## trigonal SrZn2As2 (P-3m1, No. 164)
r²SCAN+rVV10 results
volume per atom: 22.1 Å^3/atom

## monoclinic Pd3Se4Cl2 (C2/m, No. 12)
optB86b-vdW results
volume per atom: 21.9 Å^3/atom

## tetragonal Sc2AlSi2 (I4/mmm, No. 139)
DFT-PBE results
net magnetic moment μ: 0.00 μB/atom

## hexagonal V4CP3 (P63/mmc, No. 194)
DFT-r2SCAN results
volume per atom: 12.1 Å^3/atom